crystal & case & method & remark & change in work function on coating [eV] \\
\hline
bare Cu(110) surface & ordered monolayer of the thiol C12H26S (R-SH → RS* + ½ H2, R = dodecyl), coverage 4.46 molecules nm⁻², 2 per surface cell & rev-vdW-DF2 & this kind of calculation missed its lab check; without the metal adatoms that real thiolates bind; such changes were mostly too negative; a thicker slab binds a little more weakly & -0.73 \\